Computed values

## missing O atom with N added, near the boundary of amorphous Al2O3 on amorphous InGaZnO4, 1.4 Å deep in a-Al2O3, measured from interface 2
HISS results
remark: one site in one model; a nearby site is lower; a lower state of another sort isn't counted; a lower structure may be missing; not checked against measurements
energy released on binding a free N atom, with the defect in charge state +2 both before and after: 0.70 eV
binding energy of N relative to a free N atom (positive if bound), Fermi level at midgap of amorphous InGaZnO4: 1.38 eV
dissociation energy for release of a free N atom, E_F = E_CBM of a-InGaZnO4: 5.59 eV

## missing O atom with N added, near the boundary of amorphous HfO2 on amorphous In3GaZn2O8, 0.5 Å deep in a-In3GaZn2O8, measured from interface 1
HSE06 results
remark: one site in one model; a lower structure may be missing; includes a wider rearrangement of the stack; not checked against measurements
energy released on binding a free N atom, with the defect in charge state +2 both before and after: 2.89 eV
energy required to remove the N atom to a free atom, with the Fermi level at the VBM of amorphous In3GaZn2O8: 5.79 eV
binding energy of N relative to a free N atom (positive if bound), Fermi level at midgap of amorphous In3GaZn2O8: 3.53 eV

## missing O atom with N added, near the boundary of amorphous SiO2 on amorphous InGaZnO4, 1.2 Å deep in a-InGaZnO4, measured from interface 2
HISS results
remark: one site in one model; includes a wider rearrangement of the stack; not checked against measurements
energy released on binding a free N atom, with the defect in charge state +1 both before and after: 2.94 eV

## missing O atom with N added, near the boundary of amorphous Al2O3 on amorphous InGaZn4O7, 0.2 Å deep in a-Al2O3, measured from interface 1
HSE06 results
remark: one site in one model; a nearby site is lower; a lower state of another sort isn't counted; a lower structure may be missing; not checked against measurements
dissociation energy for release of a free N atom, E_F = E_CBM of a-InGaZn4O7: 5.89 eV